BiI (space group P63/mmc) by PW91 (remark: doubtful: it includes the strain energy of another functional's geometry) => energy per atom referenced to form 1 in space group C2/m 710.6 meV/atom